Computed values

At the PBEsol level, a neutral Ni vacancy (5-fold site) in Ni5Si3 [P63/mcm] (32-atom cell, Ni-rich) shows a defect formation energy of 1.2 eV.
According to PET-OMAD-S (machine-learned potential), a neutral Ge-site vacancy (next to 4 Ge) in ordered Ge$_{0.6}$Si$_{0.4}$ [I4$_{1}$/amd] (30-atom supercell, Si-rich conditions) has a defect formation energy of 2.5 eV.
According to r²SCAN+SOC, a neutral Pt vacancy (site 4 of 5) in Y2Pt8P [Cm] (33-atom cell, from the pure elements) (remark: doubtful: it includes the strain energy of another functional's geometry) has a defect formation energy of 1.9 eV.
At the r²SCAN+D3(BJ)-ATM+SOC level, a neutral Ta vacancy (site 4 of 5) in Zr3Ta5C8 [Cm] (48-atom cell, from the pure elements) (remark: doubtful: it includes the strain energy of another functional's geometry) shows a defect formation energy of 5.9 eV.
At the BEEF-vdW level, the neutral B interstitial in CuAu$_{2}$Te$_{4}$ [C2/m] (relative to the pure elements, supercell of 28 atoms) (remark: doubtful: it includes the strain energy of another functional's geometry) shows a defect formation energy of 2.7 eV.
At the WC level, neutral Pt on the Ti site (10-fold site) in Ti$_{2}$PtNiSi$_{2}$ [R3m] (relative to the pure elements, supercell of 24 atoms) (remark: doubtful: it includes the strain energy of another functional's geometry) shows a defect formation energy of 3.5 eV.
At the vdW-DF3-opt2 level, the neutral H interstitial in YSc$_{3}$In$_{2}$N$_{6}$ [P$\bar{3}$m1] (relative to the pure elements, supercell of 36 atoms) (remark: doubtful: it includes the strain energy of another functional's geometry) shows a defect formation energy of 1.2 eV.
At the MACE-MPA-0 (machine-learned potential) level, neutral Zn on the Mo site in Mo$_{2}$Zn$_{9}$Al$_{3}$ [P$\bar{3}$m1] (relative to the pure elements, supercell of 42 atoms) shows a defect formation energy of 2.0 eV.